Computed values

We ran DFT-r2SCAN on Mo substituting for Si at the coincidence interface of tetragonal WSi2(110) with Ti-terminated TiN(111) (most stable site, one solute atom per 0.71 nm², matched at 4:9 surface cells, rotated by 0.2°, TiN strained by 1.2% and 0.4%) (remark: an idealized interface, with no sites tried inside the TiN) and found that its Voronoi volume V_V of solute Mo is 14.7 Å^3.